We ran hybrid DFT (HSE06) on MnAsSe2S2 (P-1, triclinic) and found that its maximum local spin moment is 3.434 μB.
We ran hybrid DFT (HSE06) on a (100) slab of Rh4Ni5 (I4/mmm, tetragonal) (3.9 Å thin film) and found that its maximum local spin moment is 1.276 μB.
When K2MnI2Cl4 (I4/mmm, tetragonal) is calculated with hybrid DFT (HSE06), the maximum local spin moment is 3.448 μB.
We ran DFT (PBEsol) on MnSe (manganese monoselenide) (I-4m2, tetragonal) and found that its maximum local spin moment is 4.013 μB.